the non-polar Pbcn phase of Hf0.5Zr0.5O2 with 12.5% of the cations replaced by Ti (clamped to the polar phase's (111) plane at +2% biaxial strain, in its own lowest orientation, one quasi-random Hf14Zr14Ti4O64 cell) was studied in r2SCAN+rVV10, where its CN_eff(Ti) equals 5.5, its d_mean(Ti), bond length equals 1.959 angstrom, its CN_eff(Hf) equals 5.8, its d_mean(Hf), bond length equals 2.087 angstrom, its CN_eff(Zr) equals 5.8 and its d_mean(Zr), bond length equals 2.109 angstrom.